Calculated properties

B20 rhenium monosilicide | r²SCAN | bulk modulus 266 GPa
dinickel boride (Ni2B) (I4/mcm, No. 140) | GGA-PBEsol | net magnetic moment 0.00 μB per atom
Sc2Ir5AlB2 (P4/mbm, No. 127) | r²SCAN | formation energy -1.00 eV per atom
Ga16Sn7ReO32 (Cm, No. 8) | r²SCAN | density 5.30 g/cm³ | cohesive energy 4.71 eV/atom
Sc3PTe3 (P21/m, No. 11) | r²SCAN+rVV10 | volume 25.9 Å³ per atom
Co4Pt (I4/m, No. 87) | r²SCAN | largest atomic moment 2.04 μB | magnetisation 1.58 T | size of the spin polarisation at Fermi level 73 % | lead of parallel spins over the best other order 102 meV per magnetic atom
MgTe (F-43m), Sn on Te's site | the study of a defect (r²SCAN+rVV10, against HSE06's band edges) | defect's formation energy in mid-gap, under the growth that favours it 2.26 eV
BiMn2O6 (P-31m) | r²SCAN | formation energy -1.74 eV per atom
lutetium stannate (Lu2Sn2O7) (Fd-3m, No. 227) | r²SCAN (remark: without LO-TO splitting) | highest zone-center phonon frequency 764 cm⁻¹
Hf3Zr2Si4 (P41212, No. 92), (111) slab | r²SCAN | surface energy 2.16 J/m²
In28Ga3AlO48 (P-1, No. 2), (111) slab | r²SCAN | surface energy 1.00 J/m²
Ac3CoO6 (Cmc21, No. 36) | HSE | calculated band gap 3.26 eV
NdPdCd (P-62m, No. 189), H_{i} | r²SCAN (remark: 4f moments left out) | binding energy of one added H atom 0.32 eV | volume that one added H atom takes up 3.6 Å³ | change of the cell's net moment with one H atom added 0.00 μB
In2GeSe2 (P-3m1, No. 164) | a fit to the RPA's screening (on r²SCAN's bands) | inverse range of the screening 1.16 Å⁻¹
CoV3O8 (Iba2, No. 45) | r²SCAN+U | bulk modulus 122 GPa
C14 Laves phase DyRe2 | r²SCAN (remark: 4f moments left out) | net magnetic moment 0.00 μB per atom